| formula | space group | case | theory | remark | energy relative to the most stable step site [eV] |
|---|---|---|---|---|---|
| hexagonal Ru | P63/mmc | atomic Cl adsorbate on the (0001)-oriented surface, close-packed type A step with a fourfold microfacet, unreconstructed (01-19) vicinal slab, step types alternating between A and B, terraces of mean width 10.5 Å, 8.1 Å of step length per Cl atom, step-bound Cl in 1-fold coordination with step-edge Ru | PBEsol | not checked against measurements; on a coarse k-mesh; may be a saddle | 0.51 |